GLLB-SC gives orthorhombic SnSiO<sub>4</sub> (space group No. 51) (P = 4.5 GPa) a m<sub>e</sub>* of 0.65 mₑ.
PBEsol predicts that tetragonal Cd<sub>2</sub>HfSnO<sub>6</sub> (space group No. 83) has a m<sub>e</sub>* of 0.22 mₑ.
PBEsol gives Ga2AlBN4 (space group Pm) (-3% biaxial strain in the (001) plane, other dimensions held) a m<sub>e</sub>* of 0.37 mₑ.
GFN1-xTB (tight binding) predicts that monoclinic HfSi<sub>5</sub>N<sub>8</sub> (space group No. 6) (+3.6% (001) biaxial strain) (remark: doubtful) has a m<sub>e</sub>* of 6.03 mₑ.
PBEsol predicts that rhombohedral HfSn<sub>3</sub>S<sub>8</sub> (space group No. 166) (+1% (0001) biaxial strain) has a m<sub>e</sub>* of 0.43 mₑ.
PBEsol predicts that trigonal MgCdZnO<sub>3</sub> (space group No. 156) has a m<sub>e</sub>* of 0.20 mₑ.
TPSS gives monoclinic SnGe<sub>4</sub>Te<sub>5</sub> (space group No. 8) (remark: doubtful) a m<sub>e</sub>* of 0.15 mₑ.
PBE predicts that K4BePAs (space group R3m) (+1.12% shear strain between [1-100] and [0001]) has a m<sub>e</sub>* of 0.28 mₑ.
LDA predicts that trigonal ScAl<sub>3</sub>N<sub>4</sub> (space group No. 156) (P = 16 GPa) has a m<sub>e</sub>* of 0.83 mₑ.
PW91 predicts that monoclinic GeSiS<sub>2</sub>Se<sub>2</sub> (space group No. 5) has a m<sub>e</sub>* of 0.49 mₑ.
PBE gives ScAlO3 (space group Pm-3m) a m<sub>e</sub>* of 0.63 mₑ.
PBE predicts that tetragonal CdZnTe<sub>2</sub> (space group No. 115) (-3% biaxial strain in (001), no Poisson relaxation) has a m<sub>e</sub>* of 0.08 mₑ.
LDA predicts that trigonal PbZnSSe (space group No. 156) has a m<sub>e</sub>* of 0.56 mₑ.
PBEsol gives orthorhombic Ti<sub>2</sub>N<sub>2</sub>O (space group No. 36) (+1% axial strain in the [100] direction) (remark: doubtful: the k-points may have missed a band edge, or a crossing of bands) a m<sub>e</sub>* of 0.93 mₑ.
LDA predicts that orthorhombic HgZn<sub>3</sub>Te<sub>4</sub> (space group No. 38) (-3% axial strain in the [010] direction) has a m<sub>e</sub>* of 0.06 mₑ.
PBE gives tetragonal Ba<sub>2</sub>PbSn<sub>3</sub>O<sub>9</sub> (space group No. 123) (+1% axial strain in the [100] direction) a m<sub>e</sub>* of 0.18 mₑ.
LDA gives vacancy-ordered double perovskite cesium tellurium chloride a m<sub>e</sub>* of 0.48 mₑ.
r2SCAN predicts that orthorhombic Ca<sub>2</sub>In<sub>2</sub>O<sub>5</sub> (space group No. 46) (-0.5% (001) biaxial strain) has a m<sub>e</sub>* of 0.35 mₑ.
WC predicts that InBN2 (space group P3m1) has a m<sub>e</sub>* of 0.17 mₑ.
PBE+D3 gives orthorhombic tridymite (silica) (space group No. 20) a m<sub>e</sub>* of 0.56 mₑ. In experiments on SiO2 (amorphous), the electron mass is 0.5 m_e (film, tunnelling effective mass, thermally grown thin oxide, Fowler-Nordheim tunnelling).
PBE gives monoclinic GeSiN<sub>2</sub>O (space group No. 4) (+3% (100) biaxial strain) a m<sub>e</sub>* of 0.40 mₑ.
GFN1-xTB (tight binding) predicts that a two-dimensional (2D) nanosheet of W<sub>2</sub>Se<sub>3</sub>S (+2.4% equibiaxial in-plane strain) has a m<sub>e</sub>* of 0.41 mₑ.
PBE predicts that AsNbO4 (space group Pna21) (+0.8% uniaxial strain along [001]) has a m<sub>e</sub>* of 2.82 mₑ.
PBE gives Ge2N2O (space group Imm2) (+3% uniaxial strain along [010], other dimensions held) a m<sub>e</sub>* of 0.33 mₑ.